Computed values

| formula | case | theory | remark | reaction threshold energy from thermochemistry at 0 K [eV] |
|---|---|---|---|---|
| gas-phase dissociative ionization e⁻ + Nb(NtBu)Br2 → NbBr2⁺ + NtBu + 2 e⁻ | - | r²SCAN-D4//ωB97X-D3(BJ) | not checked against measurements | 13.14 |
| gas-phase dissociative ionization e⁻ + GeCl3(Me-amd) → GeCl3 + Me-amd⁺ (rearranged) + 2 e⁻ | Me-amd: N,N'-dimethylacetamidinato | PBE0-D3(BJ)//ωB97X-D3(BJ) | not checked against measurements | 11.41 |